According to PET-OMat corrected by r²SCAN, by classical dynamics, triclinic Bi2CeCaO6 (P-1, No. 2) (element: O, temperature: 1200, vacancies: 2) (remark: the mean slope of a curved Arrhenius plot) has an activation energy of oxygen self-diffusion with 2% vacancies on the oxygen sublattice from molecular dynamics with a DFT-corrected interatomic potential of 1.48 eV.
According to r²SCAN, LaIrP (P213) has a formation energy from the elements of -1.4 eV atom⁻¹.
According to r²SCAN+D4, tetragonal GeS2 (P42/nmc, No. 137) has a total magnetic moment per atom of 0.0 μB per atom.
According to r²SCAN+rVV10, antiperovskite PbLa3C has a formation energy from the elements of -0.6 eV atom⁻¹.
According to r²SCAN, θ-Ga2Cu has a total magnetic moment per atom of 0.0 μB per atom.
According to r²SCAN+rVV10, trigonal ZrNa2N2 (P-3m1, No. 164) has a total magnetic moment per atom of 0.0 μB per atom.
According to r²SCAN, trigonal Ga2ZnCuCo (P3m1, No. 156) has a total magnetic moment per atom of 0.0 μB per atom.
At the r²SCAN level, orthorhombic Ga2Fe5Mn4Ge3 (Cmmm, No. 65) shows a formation energy from the elements of -0.1 eV atom⁻¹.
According to r²SCAN, tetragonal V4Lu3PbO16 (I-4, No. 82) has a cell volume per atom of 13 Å^3/atom.
At the GGA-PBEsol level, monoclinic Mo3Hf2C4 (C2/m, No. 12) shows a crystal density of 10.67 g/cc and a D(E_F) of 0.47 per eV per atom.
According to a learned potential, on a structure that the potential relaxed and DFT didn't, hexagonal CuPd2Sc3Sm3 (P-62m, No. 189) has a volume of the MLFF-optimized structure without DFT optimization of 23.06 Å^3/atom, a formation energy from a machine-learning potential on its own relaxed structure without DFT relaxation of -0.434 eV atom⁻¹ and a MLP-predicted formation energy with respect to competing phases for a structure relaxed by the MLP only, without DFT of 45 meV per atom.
According to r²SCAN, BaTh2As3 (P-3m1) has a crystal density of 7.57 g/cc, an energy above the convex hull of competing phases of 4 meV per atom, a cohesive energy E_c of 5.35 eV atom⁻¹ and a D(E_F) of 0.33 per eV per atom.